First-principles data

Ni7Sn in #187 by PBEsol -> DOS within ~0.4 eV of EF 1.437 states/eV per atom, spin polarisation in the vicinity of the Fermi level -37.31 %, largest local spin magnetic moment μ_spin 0.577 μ_B
PtGe2 in #58, (1 1 0) slab, 8.5 Å thick layer by HSEsol -> DOS within ~0.4 eV of EF 0.267 states/eV per atom
Sc2Hf2Co3 in R-3m by r2SCAN+SOC -> DOS within ~0.4 eV of EF 0.469 states/eV per atom
HfAuAg in I4mm by r2SCAN -> DOS within ~0.4 eV of EF 0.449 states/eV per atom
L12 NbRu3 in #221, Hf substituting for Nb (HfNb), 1 out of 8 by r2SCAN+SOC -> DOS within ~0.4 eV of EF 1.085 states/eV per atom
VNbO4 in C2/m by PBEsol -> DOS within ~0.4 eV of EF 0.480 states/eV per atom, spin polarisation in the vicinity of the Fermi level 90.39 %, largest local spin magnetic moment μ_spin 1.369 μ_B
BaV2P2 in #139 by LDA -> DOS within ~0.4 eV of EF 0.710 states/eV per atom
Y4InSe3 in #139 by HSE06 -> DOS within ~0.4 eV of EF 0.259 states/eV per atom
Sr2CoPdN in P4/mmm, K substituting for Sr, 1 in 12 by r2SCAN+rVV10+SOC -> DOS within ~0.4 eV of EF 0.419 states/eV per atom
CuTiGe in #62, As substituting for Ge (AsGe), x_As = 25% by MS-PBEl -> DOS within ~0.4 eV of EF 0.602 states/eV per atom
Pt2Al in #62 by HSE12 -> DOS within ~0.4 eV of EF 0.258 states/eV per atom
HfZrCN in #119, neutral Hf on the Zr site (HfZr) (next to 4 C and 2 N), 32-atom supercell by PBEsol -> DOS within ~0.4 eV of EF 0.238 states/eV per atom
Cu3SbS4 in #31, Te substituting for Cu (TeCu) (site 1 of 2), 1 out of 12 by PBEsol -> DOS within ~0.4 eV of EF 0.423 states/eV per atom
HfZrIBr3Cl2 in #1 by rev-vdW-DF2 (remark: doubtful) -> DOS within ~0.4 eV of EF 0.566 states/eV per atom, enthalpy of mixing ΔH_mix from the C2 end members HfZrI4Cl2 and HfZrBr4Cl2 0.951 meV atom⁻¹
Zr6B2CS3 in P-1, Se substituting for S (site 1 of 2), 1 in 9 by PBEsol -> DOS within ~0.4 eV of EF 0.337 states/eV per atom
Ti4Ta4C7N in #12, two solute atoms near each other by r2SCAN -> DOS within ~0.4 eV of EF 0.286 states/eV per atom
Nb3Se2, neutral Nb vacancy (VNb) (10-fold site) in a sheet, 45-atom supercell by HSE06 -> DOS within ~0.4 eV of EF 0.319 states/eV per atom
HfZr4In in #10 by HSE06 -> DOS within ~0.4 eV of EF 0.877 states/eV per atom
Pt5ZnAs in #123 by r2SCAN -> DOS within ~0.4 eV of EF 0.434 states/eV per atom
CoNi2Sb in P4/mmm, neutral Co vacancy, 32-atom cell by PBEsol -> DOS within ~0.4 eV of EF 0.888 states/eV per atom
rutile IrO2, C substituting for O (CO), x_C = 3.12% by r2SCAN -> DOS within ~0.4 eV of EF 0.461 states/eV per atom
TaCr2 in Fd-3m by HSE06 -> DOS within ~0.4 eV of EF 0.600 states/eV per atom
Sc3Pd2NiSn3 in #157, In substituting for Sn (InSn), 1 out of 9 by r2SCAN -> DOS within ~0.4 eV of EF 0.338 states/eV per atom
Ag3AsO4 in P-43n, Pt substituting for Ag, 1 in 12 by r2SCAN -> DOS within ~0.4 eV of EF 0.057 states/eV per atom